First-principles data

Q: What does r²SCAN give for HgInGa4Se8 (P-42m) (+1% biaxial strain in (001), no Poisson relaxation)?
A: The density of states N(E) averaged over approximately EF ± 0.4 eV is 0.261 states/eV per atom, the E(ε) − E(0) is 1.186 meV atom⁻¹ and the average in-plane stress (σxx + σyy)/2 (tensile > 0) is 0.823 GPa.

Q: What does PBEsol give for Al4BAs4Sb (R3m)?
A: The E_f is -0.10 eV/atom.